crystal	space group	system	theory	remark	result
HfTi2Sb	Cmcm	-	MS1	-	D(E) averaged from about 0.2 eV below to about 0.2 eV above EF 0.753 states/eV per atom
VRh3Ga2	P4/mmm	-	r2SCAN+SOC	-	D(E) averaged from about 0.2 eV below to about 0.2 eV above EF 0.468 states/eV per atom
LaRuIn4	Pmma	(001) surface, t_film = 22.2 Å	r2SCAN	-	D(E) averaged from about 0.2 eV below to about 0.2 eV above EF 0.485 states/eV per atom
Hf2ZrIn3	Cmmm	(010) surface, 13.1 Å film	SOGGA	-	D(E) averaged from about 0.2 eV below to about 0.2 eV above EF 0.705 states/eV per atom
YNb2Ru3	P4/mmm	(110) surface, t_film = 8.9 Å	r2SCAN+SOC	-	D(E) averaged from about 0.2 eV below to about 0.2 eV above EF 0.723 states/eV per atom
Ag2ZnIn	I4/mmm	(100) surface, 4.1 Å film	r2SCAN+SOC	doubtful	D(E) averaged from about 0.2 eV below to about 0.2 eV above EF 0.436 states/eV per atom
MoNiCu2	P4mm	(110) surface, 3.7 Å film	HSE12s	-	D(E) averaged from about 0.2 eV below to about 0.2 eV above EF 0.298 states/eV per atom
SnTe5	P2/m	(100) surface, t_film = 11.0 Å	r2SCAN	-	D(E) averaged from about 0.2 eV below to about 0.2 eV above EF 0.658 states/eV per atom
Ni2CuAl4	R3m	(11-20) surface, 6.9 Å film	vdW-DF2	-	D(E) averaged from about 0.2 eV below to about 0.2 eV above EF 0.539 states/eV per atom
Ti2Sn	Cmcm	(001) surface, t_film = 11.1 Å	r2SCAN+D3(BJ)	-	D(E) averaged from about 0.2 eV below to about 0.2 eV above EF 1.343 states/eV per atom
Rh5Pt2	I4/mmm	-	PBEsol	-	D(E) averaged from about 0.2 eV below to about 0.2 eV above EF 1.448 states/eV per atom
WIr5Al4	P4/mmm	(101) surface, t_film = 11.4 Å	SG4	-	D(E) averaged from about 0.2 eV below to about 0.2 eV above EF 0.389 states/eV per atom
BaPd2SnSb	P2_1/m	(010) surface, t_film = 9.3 Å	HSE06	doubtful	D(E) averaged from about 0.2 eV below to about 0.2 eV above EF 0.544 states/eV per atom
CdZnO2	Cmc21	-	PBEsol	-	D(E) averaged from about 0.2 eV below to about 0.2 eV above EF 0.042 states/eV per atom
CuClI	P-1	(100) surface, 12.1 Å film	HSE06	-	D(E) averaged from about 0.2 eV below to about 0.2 eV above EF 0.569 states/eV per atom
CaLa2Pt2	P4/mbm	(100) surface, 11.9 Å film	r2SCAN+SOC	-	D(E) averaged from about 0.2 eV below to about 0.2 eV above EF 0.847 states/eV per atom
Ir2RhAl8	-	(001) thin film, film thickness ~11 Å, plane indexed on the ordered lattice	r2SCAN	-	D(E) averaged from about 0.2 eV below to about 0.2 eV above EF 0.304 states/eV per atom
Ir3Pt	P4/mmm	(110) surface, t_film = 7.7 Å	r2SCAN+SOC	-	D(E) averaged from about 0.2 eV below to about 0.2 eV above EF 1.276 states/eV per atom
Y4Ir2Pd	R-3m	-	rMS-RPBEl	-	D(E) averaged from about 0.2 eV below to about 0.2 eV above EF 0.491 states/eV per atom
MgLaAgIn	F-43m	(110) surface, t_film = 10.3 Å	HSE03+SOC	doubtful	D(E) averaged from about 0.2 eV below to about 0.2 eV above EF 0.537 states/eV per atom
Ca4S3	R-3m	(10-11) surface, t_film = 10.2 Å	v2-sregTM	-	D(E) averaged from about 0.2 eV below to about 0.2 eV above EF 0.344 states/eV per atom
La2NiCuO6	-	(11-20) thin film, ca. 11 Å thick, outermost oxygen exchanged for nitrogen	r2SCAN	doubtful	D(E) averaged from about 0.2 eV below to about 0.2 eV above EF 0.212 states/eV per atom; electron spin polarization in an energy window around EF 16.85 %; largest single-site spin moment (m_max) 1.041 Bohr magnetons
Sc3CoAg2	Cmmm	(010) surface, 6.8 Å film	HSE06	doubtful	D(E) averaged from about 0.2 eV below to about 0.2 eV above EF 0.513 states/eV per atom
Sc3Ru2Pt	P4/mmm	(101) surface, 12.2 Å film	PBEsol	-	D(E) averaged from about 0.2 eV below to about 0.2 eV above EF 0.505 states/eV per atom